r2SCAN run on Pca2₁ Hf₀.₅Zr₀.₅O₂ with Ba on 3.12% and W on 3.12% of the cation sites, fully relaxed, single Hf₁₅Zr₁₅BaWO₆₄ SQS (remark: not checked against measurements) finished: mean electronic dielectric constant = 4.91
HSE06 run on (Si, Ce)-codoped t-Hf₀.₅Zr₀.₅O₂ (P42/nmc) with dopants on 6.25% and 6.25% of cation sites, respectively, fully relaxed, single Hf₁₄Zr₁₄Si₂Ce₂O₆₄ SQS (remark: not checked against measurements; the tetragonal cell is distorted, and is tetragonal only on average; the cell is held, and may deform if free) finished: mean electronic dielectric constant = 4.53
r²SCAN+rVV10 run on monoclinic ZrO₂, space group P21/c, doped with holmium (12.5% of cation sites) and containing 3.12% compensating oxygen vacancies, fully relaxed, single Zr₂₈Ho₄O₆₂ SQS (remark: not checked against measurements) finished: mean electronic dielectric constant = 4.73
PBEsol run on polar orthorhombic (Pca21) HfO2 with La on 12.5% of the cation sites and compensating vacancies on 3.12% of the O sites, with the dopants filling adjacent cation planes in turn, normal to the polar phase's c axis, stress-free, Hf28La4O62 cell (remark: not checked against measurements; the polar phase is strongly distorted) finished: mean electronic dielectric constant = 5.08